Calculated properties

When ordered Mo$_{0.5}$W$_{0.5}$O$_{2}$ [Pc] is calculated with r2SCAN, the electronic density of states near the Fermi level (within about 0.4 eV) is 0.298 states/eV per atom. When spinel copper cobalt sulfide (under an applied pressure of 10 GPa) is calculated with r2SCAN, the electronic density of states near the Fermi level (within about 0.4 eV) is 0.395 states/eV per atom.